First-principles data

Compound, Case, Method, Remark, Result
CH3OH adsorbed on Al-terminated NiAl(100), -, rev-vdW-DF2, this method missed its lab check on binding energies, Gibbs free energy change on adsorption (harmonic) at 200 °C and 10 Pa 0.16 eV; Gibbs free energy change on adsorption (harmonic) at 300 °C and 10 Pa 0.39 eV; Gibbs free energy change on adsorption (harmonic) at 400 °C and 10 Pa 0.63 eV
CH3CHCH2 adsorbed on Rh(100), -, r²SCAN+rVV10//rev-vdW-DF2, the same calculation in rev-vdW-DF2 missed its lab check on binding energies, Gibbs free energy change on adsorption (harmonic) at 200 °C and 10 Pa -0.47 eV; Gibbs free energy change on adsorption (harmonic) at 300 °C and 10 Pa -0.21 eV; Gibbs free energy change on adsorption (harmonic) at 400 °C and 10 Pa 0.04 eV
Al(CH3CH(CH2)CH3)2Cp adsorbed on Al/Cu-terminated θ-CuAl2(101), -, rev-vdW-DF2, this method missed its lab check on binding energies, Gibbs free energy change on adsorption (harmonic) at 200 °C and 10 Pa 0.03 eV; Gibbs free energy change on adsorption (harmonic) at 300 °C and 10 Pa 0.34 eV; Gibbs free energy change on adsorption (harmonic) at 400 °C and 10 Pa 0.63 eV
SiBr2 adsorbed on the Si-terminated HfSi(210) surface (b < c < a), -, optB88-vdW//rev-vdW-DF2, "the same calculation in rev-vdW-DF2 missed its lab check on binding energies; some starts fell apart, so it may be short-lived", Gibbs free energy change on adsorption (harmonic) at 200 °C and 10 Pa -1.55 eV; Gibbs free energy change on adsorption (harmonic) at 300 °C and 10 Pa -1.29 eV; Gibbs free energy change on adsorption (harmonic) at 400 °C and 10 Pa -1.04 eV
HCl* on Al/Ru-terminated RuAl(110), -, r²SCAN+rVV10//rev-vdW-DF2, the same calculation in rev-vdW-DF2 missed its lab check on binding energies; the slab's lower magnetic state isn't used, Gibbs free energy change on adsorption (harmonic) at 200 °C and 10 Pa 0.50 eV; Gibbs free energy change on adsorption (harmonic) at 300 °C and 10 Pa 0.70 eV; Gibbs free energy change on adsorption (harmonic) at 400 °C and 10 Pa 0.90 eV
adsorbed NiCl2 on Al-terminated Ni2Al3(10-11), -, rev-vdW-DF2, this method missed its lab check on binding energies, Gibbs free energy change on adsorption (harmonic) at 200 °C and 10 Pa -4.22 eV; Gibbs free energy change on adsorption (harmonic) at 300 °C and 10 Pa -3.97 eV; Gibbs free energy change on adsorption (harmonic) at 400 °C and 10 Pa -3.71 eV
"cyclo[C(CHCH3)CHCHCHCH] adsorbate on Ni/Si-terminated NiSi(010), Miller indices for b < a < c", -, optB88-vdW//rev-vdW-DF2, the same calculation in rev-vdW-DF2 missed its lab check on binding energies, Gibbs free energy change on adsorption (harmonic) at 200 °C and 10 Pa -1.48 eV; Gibbs free energy change on adsorption (harmonic) at 300 °C and 10 Pa -1.16 eV; Gibbs free energy change on adsorption (harmonic) at 400 °C and 10 Pa -0.85 eV
N(CH3)3 adsorbed on Al-terminated D023-ZrAl3(110), -, optB88-vdW//rev-vdW-DF2, the same calculation in rev-vdW-DF2 missed its lab check on binding energies, Gibbs free energy change on adsorption (harmonic) at 200 °C and 10 Pa 0.08 eV; Gibbs free energy change on adsorption (harmonic) at 300 °C and 10 Pa 0.33 eV; Gibbs free energy change on adsorption (harmonic) at 400 °C and 10 Pa 0.57 eV
Al(acac)(CH3)2 adsorbed on Al/Cu-terminated η2-CuAl(001) (axes b < c < a), acac: acetylacetonate, rev-vdW-DF2, this method missed its lab check on binding energies, Gibbs free energy change on adsorption (harmonic) at 200 °C and 10 Pa -0.62 eV; Gibbs free energy change on adsorption (harmonic) at 300 °C and 10 Pa -0.29 eV; Gibbs free energy change on adsorption (harmonic) at 400 °C and 10 Pa 0.04 eV
CHCOH adsorbed on the Ir (100) facet, -, RPBE//rev-vdW-DF2, the same calculation in rev-vdW-DF2 missed its lab check on binding energies, Gibbs free energy change on adsorption (harmonic) at 200 °C and 10 Pa -2.09 eV; Gibbs free energy change on adsorption (harmonic) at 300 °C and 10 Pa -1.81 eV; Gibbs free energy change on adsorption (harmonic) at 400 °C and 10 Pa -1.53 eV
Al(C2H5)2I* on Al/Sc-terminated Al3Sc(111), -, r²SCAN+rVV10//rev-vdW-DF2, "the same calculation in rev-vdW-DF2 missed its lab check on binding energies; an adsorbate has partly split; some starts fell apart, so it may be short-lived", Gibbs free energy change on adsorption (harmonic) at 400 °C and 10 Pa -0.15 eV
SiCl2I2* on Co/Si-terminated CoSi2(110), -, optB88-vdW//rev-vdW-DF2, the same calculation in rev-vdW-DF2 missed its lab check on binding energies, Gibbs free energy change on adsorption (harmonic) at 200 °C and 10 Pa 0.27 eV; Gibbs free energy change on adsorption (harmonic) at 300 °C and 10 Pa 0.53 eV; Gibbs free energy change on adsorption (harmonic) at 400 °C and 10 Pa 0.80 eV
Sc(Me-amd)Cp2 adsorbed on Sc/Si-terminated ScSi(010) (axes c < a < b), "Me-amd: N,N'-dimethylacetamidinate", r²SCAN+rVV10//rev-vdW-DF2, "the same calculation in rev-vdW-DF2 missed its lab check on binding energies; an adsorbate's ring lies on the surface, and has nearly left its metal; some starts fell apart, so it may be short-lived", Gibbs free energy change on adsorption (harmonic) at 200 °C and 10 Pa -0.94 eV; Gibbs free energy change on adsorption (harmonic) at 300 °C and 10 Pa -0.57 eV; Gibbs free energy change on adsorption (harmonic) at 400 °C and 10 Pa -0.21 eV
MoCl4 on the Mo/Si-terminated (110) surface of tetragonal MoSi2, -, optB88-vdW//rev-vdW-DF2, the same calculation in rev-vdW-DF2 missed its lab check on binding energies, Gibbs free energy change on adsorption (harmonic) at 200 °C and 10 Pa -3.51 eV; Gibbs free energy change on adsorption (harmonic) at 300 °C and 10 Pa -3.22 eV; Gibbs free energy change on adsorption (harmonic) at 400 °C and 10 Pa -2.92 eV